Y5BTe4 [I4, tetragonal] by r2SCAN+rVV10 -> width of the hyperbolic region 0.00 eV, absorptive part ε2 of the interband dielectric function averaged from 800 to 2500 nm 3.6
Cs2UCl6 [P-3m1] by r2SCAN+U shifted to the HSE06 gap -> direct optical absorption onset E_onset at 1 μm⁻¹ 4.80 eV, calculated absorption edge offset above Eg 1.61 eV, direct optical absorption onset E_onset at 10 μm⁻¹ 5.36 eV, direct absorption coefficient at 589 nm 0.00 per μm, photovoltaic efficiency limit of a 0.5 μm film from direct optical transitions 0.3 %
CsPdS2O8 [P-1, triclinic] by DFT-r2SCAN -> ⟨q_Bader⟩(Cs) 0.93 e, ⟨q_Bader⟩(Pd) 1.26 e, ⟨q_Bader⟩(S) 4.03 e, ⟨q_Bader⟩(O) -1.28 e
Ca8Mg2Ga [C2/m] by DFT-r2SCAN -> shear modulus μ 10.6 GPa, elastic modulus 27.5 GPa, Poisson coefficient 0.30, ρ 1.88 g/cc, hydrostatic bulk modulus 22.5 GPa, A^U 0.81
PdNi3Ti2HfAs4 [Pm, monoclinic] by DFT-r2SCAN -> Hf 5d electron count per atom (filled states) 3.3, Hf 5d-band center vs. EF (occupied states) -3.34 eV, Ti 3d electron count per atom (filled states) 2.9, Ti 3d-band center vs. EF (occupied states) -2.30 eV, Ni 3d electron count per atom (filled states) 8.9, Ni 3d-band center vs. EF (occupied states) -2.23 eV
Ni2MnV3P6O24 [P1, triclinic] by r2SCAN+U -> magnetization M 0.33 Bohr magnetons per atom
C10H9N3O2 [P-1, triclinic] by r2SCAN+rVV10 -> average Bader volume per C atom 10.4 Å³, average Bader volume per H atom 6.1 Å³, average Bader volume per O atom 15.8 Å³, average Bader volume per N atom 10.8 Å³
Au11CaSi [C2/m, monoclinic] by DFT-r2SCAN -> unscreened Drude ħω_p 4.96 eV, minimum Drude plasma frequency over polarization directions 4.73 eV, localised surface plasmon Q factor (−ε1/ε2) for 633 nm light 0.93, solar absorptance at zero transmittance 30 %, visible light transmission (VLT) through a 10 nm film 35 %, width of the hyperbolic region 0.00 eV
Sr2PdPt4Sn3 [P-4m2] by DFT-r2SCAN -> strontium 4d density of states at the Fermi energy per eV per strontium atom 0.33, palladium 4d density of states at the Fermi energy per eV per palladium atom 0.41, platinum 5d density of states at the Fermi energy per eV per platinum atom 0.41, tin 5s density of states at the Fermi energy per eV per tin atom 0.056, tin 5p density of states at the Fermi energy per eV per tin atom 0.49
C10H15N5O2 [P-1, triclinic] by DFT-HSE06 -> calculated smallest valence-to-conduction band separation at the same k-point 3.99 eV, calculated band gap including spin-orbit coupling 3.95 eV
Mg5Ag4 [I4/mmm] by DFT-r2SCAN -> CIELAB lightness L* 87, CIELAB a* 0.00, b* (CIELAB color) -6, chroma C* 6
Cu2Se [C2/m, monoclinic] by r2SCAN+rVV10 -> average Bader volume per Cu atom 12.1 Å³, average Bader volume per Se atom 24.6 Å³